DFT results

Ca2CuZn4Ge3 (space group P-4m2) by r2SCAN => a 4.127 Å, c-axis length 10.72 Å, mass per unit volume 5.668 g/cm³, mean distance to the closest neighbouring atom 2.620 Å, average distance from Ca to its 16 nearest neighbors 3.273 Å